Calculated properties

zinc-blende gallium arsenide (#216), substitutional phosphorus on the gallium site, charge +1, spin 1/2, about C3v symmetry, nucleus: As with 4 Ga at 2.45 to 2.46 Å, 3.99 Å from the atom with the most spin, mean of 6 alike | PBEsol on HSE06 geometries | ⁷⁵As nuclear quadrupole coupling constant 9.15 MHz | spin-up minus spin-down electron count in the atom's Voronoi cell 0.013 electrons